At the r2SCAN level, LiMgVO4 (Cmcm, No. 63) shows a net magnetization of 0.00 μ_B/atom. At the PBE level, ordered Ge0.5Si0.5O2 (P21, No. 4) shows a crystallographic density Dx of 2.946 g/cm^3, a ⟨dNN⟩ of 1.673 Å, a lattice parameter a of 5.079 Å, a b-axis length of 5.116 Å, a cell length c of 7.144 Å and a cell angle beta (conventional cell) of 90.28 deg.